DFT results

Formula & Space group & Case & Method & Remark & Result & expt. \\
\hline
Pd5CuCd4 & P4/mmm & - & PET-OMat-S (machine-learned potential) & - & softest optical mode frequency at q = 0 (negative if unstable) 46.07 cm^-1 & - \\
rhombohedral ScAuO2 & R-3m & - & SevenNet-l3i5+D3(BJ) (machine-learned potential) & - & softest optical mode frequency at q = 0 (negative if unstable) 101.4 cm^-1 & - \\
monoclinic Pt2WTiSi2 & P2_1/m & - & PET-OMat-S (machine-learned potential) & - & softest optical mode frequency at q = 0 (negative if unstable) 76.93 cm^-1 & - \\
TaWCu2Rh2 & Imm2 & - & PET-OMat-S (machine-learned potential) & - & softest optical mode frequency at q = 0 (negative if unstable) -61.77 cm^-1 & - \\
MgCu2SiS2Se2 & C2 & - & PET-MAD-S 1.6 (machine-learned potential) & - & softest optical mode frequency at q = 0 (negative if unstable) 67.24 cm^-1 & - \\
tetragonal GaFeZr2C & P4/mmm & - & PET-OMat-S (machine-learned potential) & not the ground state & softest optical mode frequency at q = 0 (negative if unstable) 51.62 cm^-1 & - \\
HfCr4In3 & P4/mmm & - & PBEsol & - & softest optical mode frequency at q = 0 (negative if unstable) 74.14 cm^-1 & - \\
C6H6BrN & P21/m & - & PET-OMAD-S+D3(BJ) (machine-learned potential) & - & softest optical mode frequency at q = 0 (negative if unstable) 17.41 cm^-1 & - \\
trigonal Na2AgCl3 & P-3m1 & - & r²SCAN & - & softest optical mode frequency at q = 0 (negative if unstable) 64.87 cm^-1 & - \\
trigonal Ru2SrBaO6 & P3m1 & - & SevenNet-0 (machine-learned potential) & - & softest optical mode frequency at q = 0 (negative if unstable) -120.5 cm^-1 & - \\
rutile MgF2 & P4_2/mnm & (110) biaxial strain, ε_∥ = +3%, ε_⊥ = 0 & r²SCAN & - & softest optical mode frequency at q = 0 (negative if unstable) 105.2 cm^-1; average high-frequency dielectric constant 1.940; n_avg (long-wavelength limit, mean over directions) 1.393 & unstrained MgF2 (P42/mnm): refractive index 1.38 (at 500 nm); unstrained MgF2 (rutile, P42/mnm): electronic permittivity 1.9 \\
monoclinic CrCu2Li2Te4 & C2/m & - & PET-OMat-S (machine-learned potential) & - & softest optical mode frequency at q = 0 (negative if unstable) 52.73 cm^-1 & - \\